Computed values

Within r²SCAN+D3(BJ), TiPtTe$_4$ [P$\bar{3}$m1, #164] (remark: without LO-TO splitting) is found to have a highest phonon wavenumber at q = 0 (without LO–TO splitting) of 267 cm^-1.

ilmenite CdSnO3 [R-3] was studied in r2SCAN, where its lowest optical phonon frequency at Γ (imaginary shown as negative) equals 108.7 cm^-1, its mean electronic dielectric constant ε$_∞$ equals 4.330 and its polarization-averaged long-wavelength refractive index equals 2.081.

NbNi2In [P4/mmm] was studied in LDA (VWN), where its D(E) averaged from about 0.2 eV below to about 0.2 eV above E$_F$ equals 0.796 states/eV per atom and its avg. Fermi velocity v$_F$ equals 2.925 10⁵ m/s.

RbKZn$_2$Sb$_2$ [P$\bar{3}$m1, #164] was studied in TASK, where its harmonic average of the effective mass of holes over crystal directions equals 0.151 mₑ.

Nb6C2O3N [Cm] was studied in r2SCAN, where its atomic volume equals 11.8 Å³/atom.

Hg$_3$Zn$_2$Te$_5$ [I$\bar{4}$m2, #119] (ε = +2.4% along [001], all other strain components zero) was studied in PET-OMAD-S+D3(BJ) (machine-learned potential), where its strain energy E$_s$ equals 3.305 meV atom⁻¹ and its longitudinal stress in uniaxial tension (+) or compression (−) equals 1.413 GPa.

NaBi$_2$TaO$_6$ [R3, #146] (+3% biaxial strain in (10$\bar{1}$0), no Poisson relaxation) was studied in SevenNet-l3i5 (machine-learned potential), where its strain energy E$_s$ equals 9.727 meV atom⁻¹ and its ⟨σ$_∥$⟩ (tension positive) equals 3.175 GPa.

Within PBEsol, FrCs$_2$I$_2$Br [Cm, #8] (remark: doubtful) is found to have a harmonic average of the effective mass of holes over crystal directions of 1.456 mₑ.

Within HSE06, Na$_2$Li$_3$InO$_4$ [C2, #5] is found to have a theoretical bandgap of 2.73 eV.

Within r2SCAN, Zr4GeSi [I422] (-1.5% biaxial strain in the (100) plane) (remark: without LO-TO splitting) is found to have a highest phonon wavenumber at q = 0 (without LO–TO splitting) of 332 cm^-1.

NaBeAs [P$\bar{6}$m2, #187] was studied in TASK, where its harmonic average of the effective mass of holes over crystal directions equals 0.360 mₑ.

Within AM05, Ba2AlAsO6 [Fm-3m] is found to have an electron effective mass of 0.17 mₑ.